TiC (space group Fm-3m), N trapped at a vacancy of C by PBEsol on rescaled r²SCAN geometries (remark: not checked against measurements; the lowest interstitial has a host atom off its site, which may take a high barrier to reach; in the undisturbed crystal it would dissolve less, bind to vacancies much more strongly and perhaps move faster) => common logarithm of the vacancy content per matrix atom that puts half of the N in N–vacancy complexes at 100 °C -49.3, common logarithm of the vacancy content per matrix atom that puts half of the N in N–vacancy complexes at 400 °C -26.9, common logarithm of the vacancy content per matrix atom that puts half of the N in N–vacancy complexes at 800 °C -16.4
tetragonal Al3Nb (space group I4/mmm, No. 139), N bound to the Al vacancy, the lowest of the inequivalent Al sites by PBEsol on rescaled r²SCAN geometries (remark: not checked against measurements) => common logarithm of the vacancy content per matrix atom that puts half of the N in N–vacancy complexes at 100 °C -18.6, common logarithm of the vacancy content per matrix atom that puts half of the N in N–vacancy complexes at 400 °C -10.7, common logarithm of the vacancy content per matrix atom that puts half of the N in N–vacancy complexes at 800 °C -7.0